[r2SCAN] Pb5HgSe6 in C2/m, no. 12: density = 8.285 g cm⁻³, mean NN distance = 2.975 Å, lattice parameter along the a axis = 7.501 Å, b-axis lattice constant = 12.90 Å, length of lattice vector c = 7.534 Å, angle β between the conventional lattice vectors a and c = 109.9 degrees
[r²SCAN+D3(BJ)] Ni10Si2SeS3 in Amm2: density = 6.495 g cm⁻³, mean NN distance = 2.255 Å, lattice parameter along the a axis = 4.953 Å, b-axis lattice constant = 4.953 Å, length of lattice vector c = 17.06 Å, average nearest-neighbor distance around Se (CN = 4) = 2.314 Å
[r2SCAN] V8MoW3Ni4 in I4/mmm, no. 139: density = 10.14 g cm⁻³, mean NN distance = 2.577 Å, lattice parameter along the a axis = 8.251 Å, length of lattice vector c = 6.204 Å, average nearest-neighbor distance around Mo (CN = 14) = 2.750 Å, average nearest-neighbor distance around W (CN = 14) = 2.752 Å
[r2SCAN] Hf5ZrSe8 in P1, no. 1: density = 8.717 g cm⁻³, mean NN distance = 2.668 Å, lattice parameter along the a axis = 7.279 Å, b-axis lattice constant = 7.347 Å, length of lattice vector c = 7.428 Å, average nearest-neighbor distance around Zr (CN = 6) = 2.769 Å
[r2SCAN] Sr6N2BiSb in Fm-3m, no. 225: density = 5.186 g cm⁻³, mean NN distance = 2.822 Å, lattice parameter along the a axis = 10.43 Å, average nearest-neighbor distance around Bi (CN = 12) = 3.686 Å, average nearest-neighbor distance around Sb (CN = 12) = 3.686 Å
[PBEsol] Bi2Sb6Te9S3 in Pm, no. 6: density = 6.298 g cm⁻³, mean NN distance = 2.818 Å, lattice parameter along the a axis = 12.02 Å, b-axis lattice constant = 4.189 Å, length of lattice vector c = 13.12 Å, angle β between the conventional lattice vectors a and c = 107.2 degrees
[r²SCAN+D3(BJ)] InAl2Ga3Se5S in Cm, no. 8: density = 4.476 g cm⁻³, mean NN distance = 2.416 Å, lattice parameter along the a axis = 16.35 Å, b-axis lattice constant = 3.766 Å, length of lattice vector c = 11.90 Å, angle β between the conventional lattice vectors a and c = 125.4 degrees
[r2SCAN] Y4InGaO in Pm: density = 5.181 g cm⁻³, mean NN distance = 2.445 Å, lattice parameter along the a axis = 6.355 Å, b-axis lattice constant = 6.809 Å, length of lattice vector c = 8.766 Å, angle β between the conventional lattice vectors a and c = 110.0 degrees
[PBEsol] RhCo5Ir3 in Imm2, no. 44 (remark: doubtful): density = 15.13 g cm⁻³, mean NN distance = 2.508 Å, lattice parameter along the a axis = 3.587 Å, b-axis lattice constant = 7.810 Å, length of lattice vector c = 7.631 Å, average nearest-neighbor distance around Co (CN = 12) = 2.557 Å
[r²SCAN+D3(BJ)] Os2O2BrCl3 in C2: density = 6.496 g cm⁻³, mean NN distance = 2.140 Å, lattice parameter along the a axis = 5.188 Å, b-axis lattice constant = 11.37 Å, length of lattice vector c = 5.191 Å, angle β between the conventional lattice vectors a and c = 91.06 degrees
[r2SCAN] Li3AgO4 in Pmmm: density = 3.276 g cm⁻³, mean NN distance = 1.862 Å, lattice parameter along the a axis = 3.118 Å, b-axis lattice constant = 4.849 Å, length of lattice vector c = 6.459 Å, average nearest-neighbor distance around Li (CN = 4) = 2.027 Å
[r2SCAN] Sr4Al2InPbBi8 in Pmm2, no. 25: density = 8.122 g cm⁻³, mean NN distance = 3.435 Å, lattice parameter along the a axis = 4.784 Å, b-axis lattice constant = 7.122 Å, length of lattice vector c = 14.39 Å, average nearest-neighbor distance around In (CN = 12) = 3.560 Å